Calculated properties

| formula | case | functional | result |
|---|---|---|---|
| intermediate minimum on the potential energy surface for the gas-phase ligand exchange SiBr4 + AlH(CH3)2 → SiHBr3 + Al(CH3)2Br | singlet, with both the old and the new bonds | ωB97X-D3(BJ) | Al-Br distance (bond that the reaction forms) 2.46 Å; Al-Br Mayer bond order (bond that the reaction forms) 0.57 |
| pre-reaction complex of the gas-phase ligand exchange TaBr5 + Al(C2H5)3 → Ta(C2H5)Br4 + Al(C2H5)2Br | singlet | ωB97X-D3(BJ) | Al-Br distance (bond that the reaction forms) 2.65 Å; Al-Br Mayer bond order (bond that the reaction forms) 0.36 |
| gaseous AlBr3(CO) | name: tribromo(carbonyl)aluminium | ωB97X-D3(BJ) | Al-Br distance (center to ligand) 2.244 Å; Al-C distance 2.194 Å; Br-Al-Br angle 118 degrees; smallest Br-Al-C angle 97 degrees; largest Br-Al-C angle 98 degrees |
| gas-phase MoO2Br2 + Al(C2H5)3 ligand-exchange product complex before dissociation into MoO2(C2H5)Br and Al(C2H5)2Br | singlet | ωB97X-D3(BJ) | Al-Br distance (bond that the reaction forms) 2.44 Å; Al-Br Mayer bond order (bond that the reaction forms) 0.57 |